[r²SCAN+rVV10] BaSrAuGa (R3m), in the unit cell of BaSrIrGa: electronic density of states near the Fermi level (within about 0.2 eV) = 0.848 states/eV per atom, average electron speed at the Fermi level = 3.027 10⁵ m/s